Computed values

Compound	System	Functional	Wiberg bond index of the Si–P bond to the leaving group	net atomic charge of the silicon centre from intrinsic atomic orbitals [e]	Partial charge on the leaving phosphorus from intrinsic atomic orbital analysis [e]
first transition state in the aqueous cleavage of the Si-P bond of SiH2(OH)-PH2 (a cluster model of phosphorus-doped silicon) by water (helped by H3PO4)	3 further explicit waters, etchant at 1 mol/L, associative path; at this point: 2 H transfers	ωB97M-V/SMD//B3LYP-D4	0.85	1.06	0.11